Calculated properties

## encounter complex in the gas-phase protolytic reaction of MoO2(CH3O)Br with CH3OH yielding MoO2(CH3O)2 and HBr, singlet
ωB97X-D3(BJ) results
r(H–Br) for the bond made in the reaction: 2.67 Å
bond order (Mayer) of the H–Br bond formed on going from reactants to products: 0.00

## the transition state of the gas-phase protolysis Ti(CH3O)Br3 + CH3OH → Ti(CH3O)2Br2 + HBr, singlet path
ωB97X-D3(BJ) results
r_H–Br (forming bond): 1.61 Å
Mayer's bond order for the nascent hydrogen-bromine bond: 0.64